Calculated properties

am-Ga2O3, O atom (bonded to 3 Ga; 3.86 Å from the defect) at interstitial H (charge +1; as a hydroxyl; nearest metals Ga at 2.3 Å, Ga at 2.4 Å, Ga at 2.4 Å, Ga at 2.5 Å and Ga at 2.9 Å) | HSE06 on r2SCAN geometries (remark: such values missed their lab check; a learned potential made the glass) | ¹⁷O NMR quadrupolar coupling parameter C_Q: 5.48 MHz
wurtzite GaN with Zn on 12.5% of the cation sites and W on 4.17% of the cation sites, stress-free, one quasi-random Ga40Zn6W2N48 cell, lowest unconstrained path found for polarization reversal in 48 formula units | r2SCAN (remark: not checked against measurements) | energy barrier for polarization reversal: 99.1 meV per formula unit
pristine GaP(110) surface, etch step CF4(g) → CF3 (near the surface, with no covalent bond to it) + F (on 1 Ga) (CF4 breaking its C-F bond), 1.25 nm² surface cell | rev-vdW-DF2//r2SCAN+rVV10 (remark: not checked against measurements) | adsorption energy E_ads prior to reaction, with negative values for exothermic adsorption: -0.16 eV | reaction energy of the same dissociation from separated reactants to the lowest-energy product found (bonding may differ from the equation): -0.64 eV
amorphous GaZnO_x (Ga/Zn = 1/5), Ga atom (neighbours O at 1.84, 1.86 and 1.87 Å; H at 1.62 Å; nearest metal Zn at 3.04 Å; 1.62 Å from the defect) at an O vacancy holding one H (charge -1; as H on metal; the missing O was bonded to 2 Ga and 1 Zn; nearest metals Ga at 1.6 Å, Zn at 2.0 Å, Ga at 2.9 Å, Zn at 3.0 Å and Zn at 3.3 Å) | r2SCAN (remark: not checked against measurements; a learned potential made the glass; metals trap two of the electrons, and in HSE06 such forms are almost never as stable as charge +1; without the cell's charged background, about 0.2 eV higher per unit of positive charge; with the core hole its sign may differ) | initial-state Ga 1s binding energy relative to the average for gallium in the defect-free film: 0.66 eV | change in the atom's initial-state Ga 1s binding energy on introducing the defect: 0.49 eV